First-principles data

Calculations on In14S26Sn5 (#8) with r²SCAN yield a formation energy of -0.68 eV atom⁻¹.
With r²SCAN, we obtain for S8Sc3Y4 (#12) a formation energy of -2.24 eV atom⁻¹.